Simulation summary

AFQMC on cohesion (with the RPA's size correction) run on AlInTe3 [Cm, monoclinic] finished: cohesive energy by AFQMC = 3.16 eV per atom, share of the cohesive energy that comes from correlation = 46.3 %
AFQMC on cohesion (with the RPA's size correction) run on MgK2GeSe4 [I-42m, tetragonal] finished: cohesive energy by AFQMC = 3.368 eV per atom, share of the cohesive energy that comes from correlation = 39 %
AFQMC on cohesion (with the RPA's size correction) run on Sr2SiS4 [P2_1/m, monoclinic] finished: cohesive energy by AFQMC = 4.73 eV per atom, share of the cohesive energy that comes from correlation = 32 %
AFQMC on cohesion (with the RPA's size correction) run on YRbO2 [R-3m, rhombohedral] finished: cohesive energy by AFQMC = 5.67 eV per atom, share of the cohesive energy that comes from correlation = 34 %
AFQMC on cohesion (with the RPA's size correction) run on Bi2O5S [P1, triclinic] finished: cohesive energy by AFQMC = 4.00 eV per atom, share of the cohesive energy that comes from correlation = 62 %
AFQMC on cohesion (with the RPA's size correction) run on alpha-magnesium sulfate finished: cohesive energy by AFQMC = 4.74 eV per atom, share of the cohesive energy that comes from correlation = 41.4 %; vs observed: MgSO4 (phase not stated): cohesive energy 2708.1 kJ/mol (298 K)
AFQMC on cohesion (with the RPA's size correction) run on magnesium germanium arsenide [I-42d, tetragonal] finished: cohesive energy by AFQMC = 3.217 eV per atom, share of the cohesive energy that comes from correlation = 50 %
AFQMC on cohesion (with the RPA's size correction) run on lead(II) oxide [P4/nmm, tetragonal] finished: cohesive energy by AFQMC = 4.29 eV per atom, share of the cohesive energy that comes from correlation = 55 %; vs observed: cohesive energy 3.4214 eV per atom (red, 0 K)
AFQMC on cohesion (with the RPA's size correction) run on ordered SnTe0.25Se0.75 [Pm, monoclinic] finished: cohesive energy by AFQMC = 3.418 eV per atom, share of the cohesive energy that comes from correlation = 58 %
AFQMC on cohesion (with the RPA's size correction) run on AgAsO2 [P2_1, monoclinic] finished: cohesive energy by AFQMC = 3.745 eV per atom, share of the cohesive energy that comes from correlation = 56 %
AFQMC on cohesion (with the RPA's size correction) run on Pb2BaCl6 [P-31m, trigonal] finished: cohesive energy by AFQMC = 3.684 eV per atom, share of the cohesive energy that comes from correlation = 31 %
AFQMC on cohesion (with the RPA's size correction) run on Bi2Ba3O8 [R-3m, rhombohedral] finished: cohesive energy by AFQMC = 4.449 eV per atom, share of the cohesive energy that comes from correlation = 52 %
AFQMC on cohesion (with the RPA's size correction) run on silicon monoselenide [Cmc2_1, orthorhombic] finished: cohesive energy by AFQMC = 4.047 eV per atom, share of the cohesive energy that comes from correlation = 43 %
AFQMC on cohesion (with the RPA's size correction) run on Na2WO4 [Fd-3m] finished: cohesive energy by AFQMC = 5.429 eV per atom, share of the cohesive energy that comes from correlation = 44 %
AFQMC on cohesion (with the RPA's size correction) run on CaBa2TeO6 [Fm-3m, cubic] finished: cohesive energy by AFQMC = 5.13 eV per atom, share of the cohesive energy that comes from correlation = 43 %
AFQMC on cohesion (with the RPA's size correction) run on Si2BP [I-42d, tetragonal] finished: cohesive energy by AFQMC = 4.96 eV per atom, share of the cohesive energy that comes from correlation = 37 %
AFQMC on cohesion (with the RPA's size correction) run on tin disulfide [R-3m, rhombohedral] finished: cohesive energy by AFQMC = 3.656 eV per atom, share of the cohesive energy that comes from correlation = 52 %; vs observed: SnS2 (P-3m1): cohesive energy 3.49 eV per atom (heats of formation)
AFQMC on cohesion (with the RPA's size correction) run on lithium metaplumbate [C2/c, monoclinic] finished: cohesive energy by AFQMC = 4.15 eV per atom, share of the cohesive energy that comes from correlation = 48 %
AFQMC on cohesion (with the RPA's size correction) run on wurtzite-derived Mg2SbN3 finished: cohesive energy by AFQMC = 3.946 eV per atom, share of the cohesive energy that comes from correlation = 53 %
AFQMC on cohesion (with the RPA's size correction) run on ZnNa2K2P2 [R-3m, rhombohedral] finished: cohesive energy by AFQMC = 2.19 eV per atom, share of the cohesive energy that comes from correlation = 51 %
AFQMC on cohesion (with the RPA's size correction) run on Zn2PbF6 [P-31m, trigonal] finished: cohesive energy by AFQMC = 3.81 eV per atom, share of the cohesive energy that comes from correlation = 31.1 %
AFQMC on cohesion (with the RPA's size correction) run on Cu2MgSnTe4 [I-42m] finished: cohesive energy by AFQMC = 3.108 eV per atom, share of the cohesive energy that comes from correlation = 51 %
AFQMC on cohesion (with the RPA's size correction) run on CdAl4P4Se [I-4] finished: cohesive energy by AFQMC = 3.916 eV per atom, share of the cohesive energy that comes from correlation = 40 %
AFQMC on cohesion (with the RPA's size correction) run on magnesium thiogallate [I-4, tetragonal] finished: cohesive energy by AFQMC = 3.909 eV per atom, share of the cohesive energy that comes from correlation = 36 %
AFQMC on cohesion (with the RPA's size correction) run on Ga4GeSb2Se [I-42m, tetragonal] finished: cohesive energy by AFQMC = 3.267 eV per atom, share of the cohesive energy that comes from correlation = 50 %
AFQMC on cohesion (with the RPA's size correction) run on cubic perovskite cesium lead bromide finished: cohesive energy by AFQMC = 3.133 eV per atom, share of the cohesive energy that comes from correlation = 35 %
AFQMC on cohesion (with the RPA's size correction) run on Ba3Y2O5F2 [I4/mmm] finished: cohesive energy by AFQMC = 6.06 eV per atom, share of the cohesive energy that comes from correlation = 30 %
AFQMC on cohesion (with the RPA's size correction) run on ZnMg2P2 [P3m1, trigonal] finished: cohesive energy by AFQMC = 2.95 eV per atom, share of the cohesive energy that comes from correlation = 47 %
AFQMC on cohesion (with the RPA's size correction) run on chalcopyrite zinc tin phosphide finished: cohesive energy by AFQMC = 3.222 eV per atom, share of the cohesive energy that comes from correlation = 53 %
AFQMC on cohesion (with the RPA's size correction) run on NaZnP [P4/nmm] finished: cohesive energy by AFQMC = 2.48 eV per atom, share of the cohesive energy that comes from correlation = 51 %
AFQMC on cohesion (with the RPA's size correction) run on Na2O2 [P-62m] finished: cohesive energy by AFQMC = 3.16 eV per atom, share of the cohesive energy that comes from correlation = 52.5 %
AFQMC on cohesion (with the RPA's size correction) run on ordered Ge0.5Si0.5O2 [I-4, tetragonal] finished: cohesive energy by AFQMC = 5.724 eV per atom, share of the cohesive energy that comes from correlation = 34 %